Relaxed structures from a DFT study of a vacancy of Ga next to interstitial H in Ga2O3 (C2/m)

They can include metastable forms and reference structures, such as a clean host or a free molecule. Learned potentials proposed many of the starting structures, and made any amorphous part.

A periodic cell (Ga67HO102, charge +2, net moment 2 μB), relaxed in HSE06:
170
Lattice="-3.3507 -4.5598 -11.2842 -1.3888 -12.1593 5.641 -10.8679 6.0797 -5.6454" pbc="T T T"
Ga -13.55 -1.495 -15.265
Ga -13.535 1.502 -15.288
O -13.065 -4.556 -13.476
O -13.081 -1.512 -13.495
O -13.052 1.512 -13.514
Ga -10.186 -3.054 -12.931
Ga -10.179 -0.011 -12.937
O -9.212 -4.58 -12.606
O -9.201 -1.534 -12.644
Ga -13.48 -6.049 -12.341
Ga -13.425 -3.025 -12.339
Ga -13.411 0.005 -12.34
O -5.355 -4.514 -11.664
O -11.532 -6.122 -11.609
O -11.544 -3.051 -11.648
O -11.52 -0.014 -11.645
O -7.372 -6.063 -11.092
O -13.678 -7.596 -10.934
O -13.592 -4.588 -10.921
O -7.448 -3.035 -10.909
O -13.574 -1.535 -10.931
H -9.306 -4.995 -10.659
Ga -11.903 -7.589 -10.29
Ga -5.644 -6.063 -10.267
Ga -11.713 -4.563 -10.251
Ga -11.682 1.504 -10.251
Ga -11.557 -10.612 -10.25
Ga -5.572 -3.065 -10.249
Ga -11.677 -1.536 -10.242
O -9.781 -4.526 -9.958
O -3.687 -6.077 -9.924
O -9.77 -1.547 -9.869
O -9.782 1.505 -9.891
Ga -8.733 -3.048 -9.577
Ga -8.806 -0.017 -9.598
Ga -8.101 -9.621 -9.406
O -8.916 -6.96 -9.32
O -11.941 -12.118 -9.09
O -11.858 -9.065 -9.113
O -5.919 -7.62 -9.11
O -11.948 -6.121 -9.093
O -5.95 -4.568 -9.073
O -12.022 -3.066 -9.081
O -5.909 -1.547 -9.06
O -12.027 -0.015 -9.079
O -11.977 3.039 -9.112
O -8.38 -6.375 -8.435
O -8.329 -12.212 -7.832
O -8.354 -3.046 -7.787
O -8.319 0.018 -7.832
O -8.337 -9.165 -7.698
Ga -5.481 -13.671 -7.31
Ga -5.528 -10.612 -7.307
Ga -11.517 -9.122 -7.309
Ga -5.441 -7.595 -7.34
Ga -11.54 -6.094 -7.308
Ga -5.442 -4.556 -7.321
Ga -11.563 -3.042 -7.314
Ga -5.449 -1.536 -7.287
Ga -11.553 -0.003 -7.312
Ga -11.527 3.053 -7.338
O -4.516 -12.119 -7.071
O -10.498 -7.594 -7.059
O -10.527 -4.574 -7.078
O -10.577 -10.655 -6.98
O -4.483 -9.13 -7.037
O -4.463 -6.079 -7.013
O -4.449 -3.05 -7.01
O -10.578 -1.527 -6.984
O -10.565 1.517 -7.008
O -10.547 4.579 -7.044
Ga -8.682 -13.741 -6.672
Ga -2.52 -3.048 -6.716
Ga -8.666 -1.465 -6.679
Ga -8.663 1.537 -6.662
Ga -8.699 -10.745 -6.607
Ga -8.746 -4.38 -6.468
Ga -8.726 -7.768 -6.424
O -6.831 -7.542 -6.063
O -6.846 -4.6 -6.058
O -6.794 -13.68 -5.995
O -6.811 -10.644 -5.957
O -12.879 -9.114 -6.045
O -12.882 -6.086 -6.036
O -6.796 -1.538 -5.985
O -6.792 1.52 -5.98
O -8.869 -6.067 -5.365
O -2.689 -4.557 -5.293
O -2.682 -1.531 -5.323
O -8.834 0.003 -5.264
O -8.828 3.068 -5.251
O -8.85 -12.183 -5.249
O -8.847 -9.17 -5.158
O -8.866 -2.982 -5.185
Ga -6.97 -12.19 -4.562
Ga -13.063 -7.603 -4.624
Ga -6.904 -6.073 -4.623
Ga -6.948 0.011 -4.571
Ga -6.957 3.039 -4.57
Ga -6.936 -9.174 -4.516
Ga -6.939 -3.005 -4.544
O -5.062 -15.227 -4.269
O -5.066 -12.155 -4.28
O -5.038 -9.117 -4.283
O -11.133 -7.597 -4.313
O -5.018 -6.079 -4.287
O -11.151 -4.542 -4.314
O -5.046 -3.06 -4.298
O -5.047 -0.028 -4.291
O -11.231 -1.467 -4.223
O -11.158 1.514 -4.246
Ga -4.04 -1.542 -4.052
Ga -4.142 -13.692 -3.967
Ga -4.07 -10.647 -3.981
Ga -4.037 -7.601 -3.988
Ga -10.189 -6.066 -3.974
Ga -4.028 -4.558 -3.993
Ga -10.159 0.008 -3.965
Ga -10.227 -9.134 -3.893
Ga -10.256 -2.996 -3.92
O -7.28 -7.59 -3.467
O -7.28 -4.564 -3.452
O -7.292 -10.671 -3.392
O -7.294 -1.508 -3.408
O -7.302 1.519 -3.416
O -3.542 -1.533 -2.314
O -3.571 -13.686 -2.236
O -3.586 -10.65 -2.218
O -9.701 -9.098 -2.157
O -3.586 -7.6 -2.212
O -9.69 -6.061 -2.217
O -3.599 -4.536 -2.217
O -9.742 -3.016 -2.174
O -3.598 1.482 -2.207
Ga -6.825 -7.601 -1.681
Ga -6.817 -4.56 -1.663
Ga -6.828 -10.658 -1.619
Ga -6.842 -1.538 -1.64
O -5.837 -12.181 -1.367
O -5.843 -9.125 -1.391
O -5.842 -6.082 -1.386
O -11.973 -4.537 -1.416
O -5.868 -3.044 -1.291
Ga -3.919 -12.173 -1.066
Ga -3.933 -9.13 -1.064
Ga -3.931 -6.063 -1.096
Ga -10.087 -4.57 -1.054
Ga -3.924 -2.972 -1.064
Ga -3.888 -0.068 -1.081
Ga -10.04 -7.568 -1.009
O -2.034 -9.134 -0.377
O -8.135 -7.559 -0.35
O -2.028 -6.094 -0.352
O -1.985 -3.062 -0.408
O -8.156 -4.518 -0.343
O -4.088 -10.66 0.35
O -4.04 -4.549 0.304
O -4.102 -7.628 0.353
O -10.196 -6.049 0.366
Ga -2.119 -4.497 0.918
Ga -2.212 -10.64 1.033
Ga -2.251 -7.603 1.009
O -6.436 -9.197 1.355
O -6.244 -6.078 1.425
Ga -5.421 -10.698 1.658
Ga -5.451 -7.719 1.668
O -2.513 -12.161 2.177
O -2.558 -9.11 2.187
O -2.84 -5.974 2.208
Ga -2.081 -12.151 3.963

A periodic cell (Ga67HO102), relaxed in HSE06:
170
Lattice="-3.3507 -4.5598 -11.2842 -1.3888 -12.1593 5.641 -10.8679 6.0797 -5.6454" pbc="T T T"
Ga -13.54 -1.496 -15.273
Ga -13.541 1.503 -15.281
O -13.054 -4.555 -13.484
O -13.068 -1.51 -13.497
O -13.053 1.52 -13.506
Ga -10.178 -3.049 -12.941
Ga -10.181 -0.012 -12.946
O -9.197 -4.566 -12.656
O -9.195 -1.528 -12.65
Ga -13.453 -6.054 -12.346
Ga -13.407 -3.026 -12.338
Ga -13.402 0.004 -12.335
O -5.355 -4.512 -11.662
O -11.528 -6.116 -11.61
O -11.528 -3.053 -11.649
O -11.516 -0.012 -11.645
O -7.382 -6.055 -11.07
O -13.671 -7.596 -10.933
O -13.577 -4.581 -10.92
O -7.437 -3.032 -10.923
O -13.564 -1.53 -10.925
Ga -11.632 -10.613 -10.255
Ga -11.901 -7.578 -10.278
Ga -5.655 -6.078 -10.252
Ga -5.565 -3.062 -10.258
H -9.232 -5.29 -10.25
Ga -11.693 -4.571 -10.25
Ga -11.668 -1.535 -10.241
Ga -11.684 1.508 -10.236
O -3.687 -6.077 -9.917
O -9.772 -4.545 -9.94
O -9.757 -1.559 -9.884
O -9.773 1.503 -9.907
Ga -8.724 -3.069 -9.598
Ga -8.795 -0.021 -9.614
Ga -8.581 -9.128 -9.519
O -9.102 -7.202 -9.398
O -11.986 -12.121 -9.09
O -11.903 -9.059 -9.101
O -5.915 -7.614 -9.082
O -11.97 -6.112 -9.083
O -5.94 -4.562 -9.076
O -12.005 -3.066 -9.086
O -5.903 -1.538 -9.073
O -12.017 -0.016 -9.08
O -11.996 3.035 -9.089
O -8.63 -6.607 -8.348
O -8.325 -12.2 -7.849
O -8.337 -3.048 -7.806
O -8.308 0.013 -7.846
O -8.272 -9.226 -7.748
Ga -5.461 -13.677 -7.309
Ga -5.473 -10.629 -7.308
Ga -11.563 -9.142 -7.293
Ga -5.423 -7.602 -7.323
Ga -11.536 -6.105 -7.301
Ga -5.435 -4.56 -7.325
Ga -11.564 -3.044 -7.311
Ga -5.447 -1.527 -7.299
Ga -11.559 -0.002 -7.304
Ga -11.548 3.04 -7.309
O -10.539 -4.575 -7.06
O -4.477 -12.148 -7.03
O -10.576 -10.657 -7.006
O -4.454 -9.126 -7.009
O -10.563 -7.634 -6.991
O -4.449 -6.077 -7.012
O -4.451 -3.045 -7.012
O -10.57 -1.527 -7.005
O -10.557 1.514 -7.021
O -10.558 4.568 -7.033
Ga -8.672 -13.727 -6.693
Ga -2.534 -3.045 -6.697
Ga -8.66 -1.471 -6.688
Ga -8.656 1.536 -6.677
Ga -8.672 -10.735 -6.649
Ga -8.688 -7.755 -6.581
Ga -8.732 -4.406 -6.515
O -6.804 -7.57 -6.05
O -6.83 -4.608 -6.067
O -6.784 -13.677 -6.003
O -6.779 -10.656 -5.971
O -12.906 -9.129 -6.016
O -12.889 -6.082 -6.024
O -6.785 -1.53 -5.991
O -6.779 1.53 -5.992
O -8.853 -6.077 -5.399
O -8.841 -12.178 -5.27
O -2.698 -4.561 -5.28
O -2.691 -1.522 -5.311
O -8.821 0.006 -5.272
O -8.825 3.066 -5.27
O -8.833 -9.153 -5.221
O -8.84 -2.998 -5.214
Ga -6.958 -12.176 -4.58
Ga -6.938 -9.153 -4.56
Ga -13.069 -7.604 -4.602
Ga -6.914 -6.082 -4.636
Ga -6.934 -3.003 -4.554
Ga -6.941 0.019 -4.574
Ga -6.94 3.057 -4.588
O -5.057 -15.218 -4.265
O -5.057 -12.148 -4.263
O -5.035 -9.111 -4.275
O -11.145 -7.604 -4.283
O -5.022 -6.074 -4.284
O -11.139 -4.558 -4.308
O -5.04 -3.044 -4.29
O -11.172 -1.498 -4.26
O -5.036 0.012 -4.297
O -11.146 1.523 -4.264
Ga -4.128 -13.685 -3.961
Ga -4.056 -10.637 -3.981
Ga -4.035 -7.595 -3.983
Ga -10.164 -6.084 -4.001
Ga -4.035 -4.552 -3.973
Ga -4.046 -1.512 -4.033
Ga -10.162 0.01 -3.975
Ga -10.194 -9.135 -3.941
Ga -10.216 -3.019 -3.936
O -7.291 -7.588 -3.47
O -7.281 -4.563 -3.461
O -7.295 -10.655 -3.414
O -7.276 -1.507 -3.405
O -7.288 1.538 -3.431
O -3.55 -1.532 -2.295
O -3.572 -13.686 -2.222
O -3.58 -10.64 -2.213
O -9.695 -9.109 -2.187
O -3.585 -7.594 -2.208
O -9.688 -6.07 -2.228
O -3.613 -4.537 -2.196
O -9.718 -3.026 -2.182
O -3.594 1.493 -2.212
Ga -6.83 -7.599 -1.687
Ga -6.829 -4.561 -1.672
Ga -6.824 -10.648 -1.644
Ga -6.82 -1.529 -1.626
O -5.834 -12.172 -1.378
O -5.84 -9.118 -1.392
O -5.848 -6.08 -1.383
O -11.965 -4.55 -1.409
O -5.871 -3.053 -1.266
Ga -3.917 -12.162 -1.058
Ga -3.927 -9.116 -1.052
Ga -3.931 -6.065 -1.054
Ga -10.081 -4.572 -1.067
Ga -3.904 -0.059 -1.063
Ga -10.046 -7.585 -1.039
Ga -3.915 -2.978 -1.034
O -2.031 -9.125 -0.37
O -8.151 -7.565 -0.364
O -2.034 -6.084 -0.367
O -2.001 -3.082 -0.372
O -8.168 -4.509 -0.346
O -4.089 -10.64 0.351
O -4.094 -7.596 0.354
O -10.208 -6.052 0.362
O -4.071 -4.557 0.357
Ga -2.203 -10.638 1.033
Ga -2.217 -7.586 1.044
Ga -2.168 -4.548 1.013
O -6.416 -9.102 1.362
O -6.358 -5.991 1.39
Ga -5.431 -10.631 1.656
Ga -5.434 -7.578 1.658
O -2.523 -12.158 2.184
O -2.536 -9.119 2.192
O -2.573 -6.06 2.198
Ga -2.084 -12.158 3.965

A periodic cell (Ga67HO102, charge +1, net moment 1 μB), relaxed in HSE06:
170
Lattice="-3.3507 -4.5598 -11.2842 -1.3888 -12.1593 5.641 -10.8679 6.0797 -5.6454" pbc="T T T"
Ga -13.532 1.52 -15.331
O -13.074 -4.57 -13.491
O -13.081 -1.517 -13.509
O -13.115 1.519 -13.545
Ga -10.194 -3.032 -12.952
Ga -10.171 0.004 -12.948
O -9.217 -4.559 -12.659
O -9.195 -1.521 -12.654
Ga -13.407 0.002 -12.351
Ga -13.418 -6.088 -12.331
Ga -13.411 -3.044 -12.339
O -11.53 -3.036 -11.655
O -11.526 0.01 -11.667
O -11.523 -6.084 -11.649
O -5.507 -4.558 -11.541
O -13.55 -7.606 -10.925
O -7.434 -6.069 -10.916
O -13.574 -4.567 -10.927
O -7.442 -3.043 -10.914
O -13.572 -1.516 -10.936
Ga -11.682 1.515 -10.251
Ga -11.649 -10.639 -10.219
Ga -11.662 -7.592 -10.236
Ga -5.556 -6.132 -10.21
Ga -11.689 -4.559 -10.245
Ga -5.563 -2.987 -10.209
Ga -11.69 -1.519 -10.246
O -3.607 -6.097 -10.086
O -9.756 -7.596 -9.908
O -9.778 -4.557 -9.912
O -9.778 -1.515 -9.92
O -9.774 1.525 -9.919
Ga -8.765 -9.115 -9.62
Ga -8.784 -6.069 -9.62
Ga -8.797 -3.036 -9.623
Ga -8.788 0.003 -9.626
O -12.009 -12.16 -9.082
O -12.003 -9.115 -9.081
O -5.875 -7.62 -9.068
O -12.015 -6.079 -9.08
O -5.838 -4.561 -9.094
O -12.025 -3.039 -9.086
O -5.881 -1.499 -9.068
O -12.026 0.005 -9.09
O -12.025 3.049 -9.093
O -8.324 -3.036 -7.851
O -8.333 0.009 -7.85
O -8.315 -12.162 -7.844
O -8.319 -9.113 -7.843
O -8.323 -6.071 -7.845
Ga -5.489 -13.694 -7.304
Ga -5.436 -10.656 -7.3
Ga -11.548 -9.117 -7.309
Ga -5.435 -7.615 -7.285
Ga -11.557 -6.075 -7.31
Ga -5.436 -4.562 -7.295
Ga -11.561 -3.033 -7.316
Ga -5.438 -1.509 -7.287
Ga -11.559 0.01 -7.315
Ga -11.615 3.049 -7.318
O -4.466 -12.188 -7.013
O -10.569 -10.639 -7.016
O -4.451 -9.134 -7.01
O -10.578 -7.594 -6.986
O -4.449 -6.086 -7.044
O -10.582 -4.553 -6.991
O -4.452 -3.036 -7.047
O -10.577 -1.512 -7.022
O -10.591 1.544 -7.025
O -10.579 4.585 -6.979
Ga -8.68 -13.676 -6.689
Ga -8.66 -10.637 -6.691
Ga -8.663 -7.594 -6.686
Ga -8.667 -4.554 -6.687
Ga -2.544 -3.047 -6.71
Ga -8.668 -1.513 -6.694
Ga -8.673 1.526 -6.691
O -6.795 -13.681 -5.998
O -6.779 -10.637 -6.002
O -12.907 -9.123 -6.025
O -6.78 -7.595 -5.998
O -12.903 -6.087 -6.016
O -6.779 -4.559 -6.007
O -6.784 -1.518 -6.004
O -6.777 1.522 -6.007
O -8.831 -12.159 -5.277
O -8.831 -9.112 -5.276
O -8.836 -6.077 -5.271
O -2.702 -4.554 -5.301
O -8.833 -3.045 -5.281
O -2.702 -1.522 -5.296
O -8.833 0.005 -5.286
O -8.809 3.047 -5.286
Ga -6.945 -12.134 -4.594
Ga -6.943 -9.109 -4.59
Ga -13.071 -7.62 -4.642
Ga -6.941 -6.076 -4.592
Ga -6.943 -3.039 -4.597
Ga -6.944 0.002 -4.599
Ga -6.922 3.035 -4.593
O -4.999 -15.182 -4.445
O -5.032 -12.152 -4.274
O -5.031 -9.112 -4.268
O -5.025 -6.076 -4.281
O -5.028 -3.041 -4.288
O -11.157 -1.529 -4.273
O -5.03 -0.001 -4.269
O -11.154 1.513 -4.28
O -11.181 -7.6 -4.197
O -11.179 -4.568 -4.196
Ga -4.033 -13.664 -3.999
Ga -4.044 -10.631 -3.981
Ga -10.168 -9.123 -3.982
Ga -4.037 -7.595 -3.983
Ga -10.167 -6.085 -3.969
Ga -4.037 -4.558 -3.989
Ga -10.167 -3.044 -3.981
Ga -4.041 -1.522 -3.993
Ga -10.17 -0.009 -3.984
Ga -10.156 3.025 -4
O -7.287 -10.627 -3.433
O -7.281 -7.591 -3.431
O -7.278 -4.557 -3.436
O -7.292 -1.521 -3.443
O -7.288 1.522 -3.443
O -3.601 -13.688 -2.225
O -3.577 -10.641 -2.209
O -9.726 -9.105 -2.202
O -3.573 -7.6 -2.209
O -9.709 -6.081 -2.195
O -3.575 -4.554 -2.213
O -9.726 -3.057 -2.201
O -3.601 -1.523 -2.213
O -3.603 1.525 -2.207
Ga -6.825 -10.633 -1.66
Ga -6.796 -7.597 -1.665
Ga -6.799 -4.561 -1.667
Ga -6.844 -1.525 -1.669
O -5.837 -12.152 -1.371
O -5.825 -9.122 -1.374
O -5.814 -6.077 -1.375
O -5.835 -3.031 -1.373
O -11.969 -4.59 -1.325
Ga -3.928 -12.161 -1.061
Ga -3.92 -9.12 -1.054
Ga -3.908 -6.08 -1.053
Ga -3.932 -3.04 -1.051
Ga -3.977 0 -1.109
Ga -9.983 -7.593 -1.026
Ga -9.984 -4.569 -1.025
O -2.029 -9.125 -0.362
O -8.13 -7.598 -0.359
O -2.03 -6.079 -0.365
O -8.131 -4.56 -0.359
O -2.049 -3.035 -0.361
O -4.083 -10.645 0.356
O -4.075 -7.606 0.362
O -10.181 -6.079 0.355
O -4.079 -4.556 0.361
Ga -2.199 -10.628 1.012
Ga -2.197 -7.605 1.048
Ga -2.196 -4.583 1.046
O -6.406 -9.119 1.37
O -6.396 -6.079 1.376
Ga -5.425 -10.641 1.652
Ga -5.413 -7.602 1.663
O -2.581 -12.166 2.15
O -2.54 -9.139 2.206
O -2.54 -6.092 2.207
H -2.167 -12.17 3.021

A periodic cell (Ga67HO102, net moment 2 μB), relaxed in HSE06:
170
Lattice="-3.3507 -4.5598 -11.2842 -1.3888 -12.1593 5.641 -10.8679 6.0797 -5.6454" pbc="T T T"
O -13.082 -4.572 -13.499
O -13.099 -1.499 -13.503
O -13.028 1.52 -13.438
Ga -10.166 -0.002 -12.957
Ga -10.148 -3.05 -12.943
O -9.152 -4.56 -12.655
O -9.181 -1.516 -12.66
Ga -13.404 -3.055 -12.357
Ga -13.423 -6.102 -12.333
Ga -13.421 -0.036 -12.274
O -11.521 -6.074 -11.661
O -11.523 -3.03 -11.667
O -11.527 0.023 -11.669
O -5.353 -4.554 -11.489
O -13.567 -7.607 -10.93
O -7.483 -6.089 -10.925
O -13.576 -4.567 -10.936
O -7.463 -3.03 -10.92
O -13.57 -1.521 -10.921
Ga -11.704 -7.603 -10.254
Ga -11.699 -4.563 -10.254
Ga -11.779 -10.635 -10.23
Ga -5.656 -6.058 -10.222
O -3.636 -6.067 -10.168
Ga -5.629 -3.053 -10.168
Ga -11.679 -1.521 -10.237
Ga -11.679 1.53 -10.218
O -9.795 -7.605 -9.913
O -9.795 -4.552 -9.917
O -9.777 -1.508 -9.923
O -9.768 1.524 -9.92
Ga -8.814 -9.131 -9.63
Ga -8.822 -6.078 -9.63
Ga -8.803 -3.038 -9.629
Ga -8.774 0.005 -9.628
O -12.032 -12.165 -9.085
O -12.043 -9.117 -9.081
O -5.866 -7.585 -9.076
O -12.026 -6.079 -9.09
O -12.027 -3.036 -9.091
O -5.93 -1.512 -9.056
O -12.016 0.006 -9.083
O -11.985 3.078 -9.062
O -5.987 -4.583 -9.006
O -8.334 -12.149 -7.86
O -8.337 -9.12 -7.855
O -8.348 -6.081 -7.86
O -8.345 -3.031 -7.853
O -8.345 0.016 -7.847
Ga -5.421 -10.684 -7.3
Ga -11.558 -9.118 -7.317
Ga -5.421 -7.615 -7.301
Ga -11.561 -6.075 -7.324
Ga -5.442 -4.565 -7.279
Ga -11.561 -3.026 -7.318
Ga -5.436 -1.518 -7.295
Ga -11.561 0.029 -7.302
Ga -11.612 3.101 -7.272
O -4.423 -6.077 -7.062
O -4.46 -12.223 -7.023
O -10.578 -10.637 -7.015
O -4.447 -9.141 -7.011
O -10.584 -7.598 -7.002
O -10.582 -4.552 -7.02
O -4.447 -3.047 -7.014
O -10.582 -1.502 -7.025
O -10.599 1.568 -7.018
O -10.59 4.582 -6.761
Ga -8.652 -13.672 -6.695
Ga -8.66 -10.641 -6.693
Ga -8.66 -7.601 -6.702
Ga -8.664 -4.557 -6.703
Ga -8.669 -1.51 -6.692
Ga -8.681 1.532 -6.681
Ga -2.565 -3.001 -6.637
O -6.79 -13.674 -6.009
O -6.769 -10.644 -6.009
O -12.913 -9.138 -6.017
O -6.768 -7.6 -6.017
O -12.907 -6.09 -6.03
O -6.781 -4.561 -5.992
O -6.78 -1.519 -6.005
O -6.772 1.512 -6.014
Ga -4.718 -16.578 -5.59
O -8.826 -12.151 -5.284
O -8.823 -9.115 -5.282
O -8.823 -6.084 -5.305
O -8.828 -3.035 -5.288
O -2.696 -1.518 -5.264
O -8.833 0.008 -5.284
O -8.784 3.026 -5.28
O -2.703 -4.55 -5.241
Ga -6.92 -12.181 -4.609
Ga -6.929 -9.134 -4.604
Ga -13.059 -7.602 -4.625
Ga -6.943 -6.085 -4.596
Ga -6.945 -3.037 -4.589
Ga -6.937 0.004 -4.599
Ga -6.921 3.031 -4.594
O -5.099 -15.265 -4.296
O -5.016 -12.224 -4.257
O -5.018 -9.147 -4.273
O -5.022 -6.094 -4.296
O -11.156 -4.551 -4.288
O -5.027 -3.037 -4.27
O -11.158 -1.5 -4.289
O -5.018 0.003 -4.272
O -11.137 1.572 -4.273
O -11.172 -7.597 -4.247
Ga -4.047 -13.802 -3.991
Ga -4.048 -10.69 -3.99
Ga -10.168 -9.118 -3.993
Ga -4.049 -7.621 -3.971
Ga -10.171 -6.074 -4.025
Ga -4.058 -4.566 -3.962
Ga -10.177 -3.022 -4.003
Ga -4.044 -1.517 -3.96
Ga -10.18 0.029 -3.991
Ga -10.119 3.102 -4.004
O -7.268 -10.653 -3.446
O -7.255 -7.612 -3.446
O -7.266 -4.564 -3.438
O -7.271 -1.513 -3.438
O -7.271 1.515 -3.432
O -9.635 -6.107 -2.292
O -3.608 -13.701 -2.206
O -3.579 -10.642 -2.217
O -9.736 -9.108 -2.213
O -3.585 -7.6 -2.202
O -3.592 -4.563 -2.197
O -9.699 -3.038 -2.236
O -3.569 -1.524 -2.194
O -3.568 1.527 -2.206
Ga -6.822 -10.645 -1.669
Ga -6.802 -7.6 -1.669
Ga -6.814 -4.563 -1.661
Ga -6.813 -1.504 -1.66
O -5.832 -12.163 -1.367
O -5.83 -9.127 -1.377
O -5.822 -6.08 -1.381
O -5.84 -3.037 -1.378
O -11.932 -4.666 -1.349
Ga -3.922 -12.157 -1.076
Ga -3.925 -9.122 -1.054
Ga -9.961 -7.582 -1.071
Ga -9.994 -4.58 -1.134
Ga -3.836 0.01 -1.055
Ga -3.917 -6.079 -1.029
Ga -3.946 -3.044 -1.04
O -2.036 -9.112 -0.373
O -8.133 -7.609 -0.365
O -2.034 -6.07 -0.357
O -8.157 -4.556 -0.375
O -2.086 -3.055 -0.359
O -10.253 -6.074 0.197
O -4.082 -10.636 0.349
O -4.087 -7.598 0.373
O -4.102 -4.568 0.378
Ga -2.19 -10.603 1.003
Ga -2.19 -4.548 1.045
Ga -2.205 -7.594 1.07
O -6.409 -9.126 1.371
O -6.465 -6.08 1.366
Ga -5.412 -10.64 1.661
Ga -5.455 -7.583 1.652
O -2.56 -12.136 2.137
O -2.512 -9.134 2.213
O -2.52 -6.069 2.209
H -2.132 -12.062 2.998
Ga -2.077 -9.239 4.002

A periodic cell (Ga67HO102, charge -1, net moment 1 μB), relaxed in HSE06:
170
Lattice="-3.3507 -4.5598 -11.2842 -1.3888 -12.1593 5.641 -10.8679 6.0797 -5.6454" pbc="T T T"
Ga -13.559 -1.5 -15.278
Ga -13.552 1.508 -15.279
O -13.062 -4.545 -13.507
O -13.077 -1.51 -13.506
O -13.083 1.514 -13.502
Ga -10.159 -3.146 -12.923
Ga -10.152 0.004 -12.94
O -9.211 -1.555 -12.662
O -9.155 -4.638 -12.58
Ga -13.316 -6.078 -12.374
Ga -13.408 -3.03 -12.351
Ga -13.402 -0.004 -12.335
O -5.379 -4.544 -11.658
O -11.535 -3.052 -11.654
O -11.49 -6.08 -11.563
O -11.506 -0.01 -11.65
Ga -9.481 -6.072 -11.303
O -7.474 -6.071 -11.087
O -13.62 -7.603 -10.946
O -13.615 -4.558 -10.946
O -7.443 -3.049 -10.921
O -13.566 -1.519 -10.928
Ga -5.577 -3.043 -10.252
Ga -11.661 1.478 -10.251
Ga -11.674 -10.604 -10.226
Ga -11.8 -7.584 -10.23
Ga -5.675 -6.075 -10.228
Ga -11.796 -4.58 -10.233
Ga -11.661 -1.566 -10.24
O -9.76 -10.535 -9.897
O -9.841 -7.451 -9.893
O -3.694 -6.075 -9.922
O -9.84 -4.708 -9.895
O -9.754 -1.629 -9.9
O -9.755 1.469 -9.909
Ga -8.781 -8.956 -9.613
Ga -8.776 -3.209 -9.619
Ga -8.794 -0.084 -9.629
O -12.002 -12.135 -9.073
O -12.063 -9.104 -9.069
O -5.907 -7.595 -9.073
O -5.91 -4.554 -9.079
O -12.068 -3.06 -9.073
O -5.889 -1.513 -9.093
O -11.999 -0.039 -9.087
O -12.001 2.989 -9.074
O -12.001 -6.081 -9.033
Ga -10.297 -6.088 -8.262
O -8.285 -9.104 -7.851
O -8.279 -3.064 -7.857
O -8.334 -0.023 -7.854
O -8.36 -12.15 -7.848
O -8.455 -6.083 -7.76
Ga -5.422 -13.664 -7.29
Ga -5.421 -10.647 -7.299
Ga -11.546 -9.024 -7.305
Ga -5.446 -7.596 -7.301
Ga -5.432 -4.558 -7.312
Ga -11.557 -3.156 -7.307
Ga -5.441 -1.519 -7.323
Ga -11.563 -0.057 -7.305
Ga -11.556 3.008 -7.292
O -10.498 -7.57 -7.052
O -10.501 -4.601 -7.055
O -4.415 -12.157 -7.019
O -10.59 -10.602 -7.013
O -4.452 -9.113 -7.02
O -4.451 -6.079 -7.012
O -4.447 -3.035 -7.018
O -10.587 -1.585 -7.02
O -10.58 1.478 -7.013
O -10.577 4.538 -7.025
Ga -8.694 -13.684 -6.686
Ga -8.675 -10.62 -6.714
Ga -2.523 -3.042 -6.706
Ga -8.67 -1.551 -6.72
Ga -8.673 1.501 -6.692
Ga -8.622 -7.61 -6.629
Ga -8.624 -4.556 -6.632
O -6.786 -13.671 -6.018
O -6.778 -10.646 -6.01
O -12.899 -9.117 -6.009
O -6.755 -7.601 -5.972
O -6.744 -4.554 -5.98
O -6.773 -1.513 -6.025
O -6.78 1.532 -6.011
O -12.999 -6.077 -5.898
O -8.845 -12.171 -5.286
O -8.811 -9.132 -5.258
O -2.687 -4.562 -5.284
O -8.8 -3.026 -5.268
O -2.677 -1.51 -5.308
O -8.825 0.004 -5.289
O -8.833 3.043 -5.266
O -8.782 -6.066 -5.168
Ga -6.962 -12.154 -4.614
Ga -6.931 -9.111 -4.581
Ga -13.055 -7.667 -4.568
Ga -6.903 -3.042 -4.613
Ga -6.927 0.035 -4.635
Ga -6.948 3.059 -4.567
Ga -6.934 -6.063 -4.522
O -5.054 -15.207 -4.281
O -5.054 -12.155 -4.272
O -5.027 -9.106 -4.268
O -11.152 -7.641 -4.28
O -5.016 -6.07 -4.264
O -11.157 -4.547 -4.283
O -5.002 -3.018 -4.276
O -11.148 -1.516 -4.281
O -5.021 0.029 -4.282
O -11.168 1.524 -4.278
Ga -4.082 -13.684 -4.001
Ga -4.067 -10.638 -3.992
Ga -10.164 -9.162 -3.976
Ga -4.029 -7.591 -3.975
Ga -10.204 -6.093 -3.999
Ga -4.029 -4.549 -3.988
Ga -10.158 -3.036 -3.991
Ga -4.026 -1.488 -4.018
Ga -10.17 0.011 -3.995
O -7.274 -1.497 -3.504
O -7.279 -10.634 -3.438
O -7.255 -7.6 -3.403
O -7.219 -4.506 -3.4
O -7.243 1.513 -3.428
H -6.818 -1.481 -2.652
O -3.451 -1.505 -2.3
O -3.62 -13.682 -2.23
O -3.623 -10.626 -2.214
O -9.723 -9.137 -2.197
O -3.609 -7.579 -2.192
O -9.75 -6.092 -2.212
O -3.57 -4.555 -2.216
O -9.709 -3.051 -2.219
O -3.581 1.539 -2.227
Ga -6.825 -10.614 -1.666
Ga -6.81 -7.55 -1.629
Ga -6.805 -4.419 -1.614
O -5.854 -12.149 -1.375
O -5.841 -9.096 -1.358
O -5.853 -6.008 -1.36
O -11.972 -4.563 -1.391
O -5.792 -2.937 -1.284
Ga -3.947 -12.157 -1.116
Ga -10.06 -4.571 -1.064
Ga -3.871 -3.004 -1.113
Ga -3.879 -0.011 -1.116
Ga -3.926 -9.104 -1.043
Ga -10.051 -7.602 -1.041
Ga -3.949 -6.049 -1.026
O -2.039 -9.127 -0.36
O -8.168 -7.581 -0.352
O -2.041 -6.087 -0.365
O -8.19 -4.545 -0.362
O -2.028 -3.055 -0.361
O -4.083 -10.629 0.362
O -4.098 -7.582 0.369
O -10.231 -6.083 0.364
O -4.087 -4.548 0.378
Ga -2.197 -7.58 1.038
Ga -2.195 -10.585 1.08
Ga -2.219 -4.551 1.052
O -6.417 -9.068 1.361
Ga -5.439 -10.594 1.645
Ga -5.449 -7.521 1.66
O -2.509 -12.166 2.188
O -2.54 -9.09 2.218
O -2.526 -6.08 2.209
Ga -2.078 -12.174 3.981
